Within r2SCAN+rVV10, a Ga dangling bond with two As and one O back-bond near the Al2O3/Ga-terminated GaAs(001) interface (0.8 Å into the GaAs from interface 1, the upper cation-terminated (001) face of GaAs against Al2O3, total charge 0, reaction: among the atoms of Ga-H + H′2, a step that breaks Al-H and H-H and forms Ga-H and H-H) (remark: one path at one site in one model; not checked against measurements) is found to have a final-state energy EFS measured from the neutral passivated site and gas-phase H2 at infinite separation of 0.56 eV.